DFT results

Formula & Symmetry & Case & Method & Remark & IP [eV] & experimental value \\
\hline
β-antimony trioxide & - & (001) facet, 10.8 Å thick & PBEsol+D3(BJ) & - & 5.2 & - \\
2H-aluminum phosphide & - & (10$\bar{1}$0) facet, 16.7 Å thick & optB88-vdW & - & 5.9 & - \\
In4AlP2As3 & I-4m2 & (100) surface, 4.2 Å film & r2SCAN+D3(BJ) & - & 5.4 & - \\
PtS2 & - & neutral Pt vacancy in a sheet, under +2% of biaxial strain in its plane, 36-atom cell & PBEsol & - & 5.6 & - \\
YbBaPBr & R3m, No. 160 & (11$\bar{2}$0) facet, 8.9 Å thick & PBE & 4f levels left out & 3.4 & - \\
ZnGeN2 & R3m & (11-20) surface, 4.8 Å film & BLYP & - & 5.3 & - \\
InSbTe$_{3}$ & - & 2D form & PBEsol & doubtful & 4.8 & - \\
SrAl2Si2 & P-3m1 & (11-20) surface, 12.5 Å film & PBEsol & - & 3.5 & - \\
zinc-blende MgSe & F-43m & (110) surface, 8.4 Å film & r2SCAN & - & 6.5 & - \\
HAlSO & - & 2D form & r2SCAN+D3(BJ)-ATM & - & 5.9 & - \\
CdPbSSe & R3m, No. 160 & (11$\bar{2}$0) facet, 6.3 Å thick & PBE & - & 5.4 & - \\
ordered Sn$_{0.25}$Ge$_{0.75}$ & P3m1, No. 156 & (11$\bar{2}$0) facet, d$_{slab}$ = 4.2 Å, hydrogen termination & PBEsol & - & 5.3 & - \\
orthorhombic tridymite (silica) & C222$_{1}$, No. 20 & (110) facet, 4.4 Å thick & PBE & - & 8.3 & SiO2 (amorphous): ionisation energy = 9.4 eV \\
indium arsenide (InAs) & - & (110)-oriented film, approximately 11 Å thick & SCAN & - & 5.0 & - \\
tantalum pentoxide (Ta$_{2}$O$_{5}$) & - & (010)-oriented film, approximately 13 Å thick & r2SCAN & - & 5.9 & - \\
BiNbTe4 & Pmn21 & (100) surface, 7.6 Å film & PBE & - & 4.7 & - \\